Calculated properties

| Formula | Space group | Case | Theory | Result |
|---|---|---|---|---|
| WMoZn12 | R-3m | -4.5% biaxial strain in the (0001) plane | DFT (PBE) | magnetic moment 0.0 μ_B/atom |
| hexagonal H4NF | - | +4.5% shear strain between [1-100] and [0001] | DFT (PBEsol) | E(ε) − E(0) 0.331 meV per atom; shear stress 0.220 GPa |
| ZrTi3O8 | Cm | at 20 GPa | DFT (PBEsol) | orientationally averaged effective hole mass (harmonic average) 0.846 m_0 |
| CrTiCa2O6 | P4/mmm | - | HSE03 | magnetic moment 0.2 μ_B/atom |